PET-OMAD-S+D3(BJ) (machine-learned potential) gives Mg2AsCl in R3m (remark: doubtful: it relaxed to a cell whose proportions differ from the given one's by over 8%) a lowest optical phonon at the zone centre (negative if imaginary) of 67.24 cm⁻¹.

DFT-r2SCAN gives Ni3S2 in R32 a lowest optical phonon at the zone centre (negative if imaginary) of 192.9 cm⁻¹.

DFT-PBEsol predicts that alpha-CTa2 in P-3m1, no. 164 has a lowest optical phonon at the zone centre (negative if imaginary) of 129.8 cm⁻¹.

DFT-PBEsol predicts that SC16 GaAs (under 2 GPa pressure) (remark: doubtful) has a lowest optical phonon at the zone centre (negative if imaginary) of 60.95 cm⁻¹.